DFT results

r²SCAN gives ZrCuSiAs-type LaMnAsO (101) (outermost layer La, subsurface MnO) an E_surf of 1.01 J m⁻².

r²SCAN predicts that the (20-1) surface of Ba2Mg3Si4 (space group C2/m) (ending in Mg over Mg and Si) has an E_surf of 0.63 J m⁻².